Simulation summary

Within ωB97M-V/SMD//B3LYP-D4 with no outer waters, the aqueous [Ca(C6H5O7)(OH)(H2O)3]²⁻ ion (distorted capped trigonal prismatic, singlet, ligand bound by 1 alcohol OH and 2 carboxyl O, protonated at coordinated alcohol O; ligand, in any protonation state: citrate) is found to have an intrinsic atomic orbital charge on Ca of 1.76 e, an intrinsic atomic orbital charge on the citrate ligand of -2.87 e, a mean intrinsic atomic orbital charge per water ligand of -0.05 e, an intrinsic atomic orbital charge on the hydroxide ligand of -0.73 e and an intrinsic atomic orbital charge on the most positive H of 0.428 e.